First-principles data

Formula; Symmetry; Case; Functional; Result
trigonal SrCaCu2As2(11-20) surface; #164; 8.3 Å thick layer; hybrid DFT (HSE06); surface formation energy 0.94 J m⁻²
Cd2ZnHg3S5Te; P1; -; hybrid DFT (HSE06); computed energy band gap 1.21 eV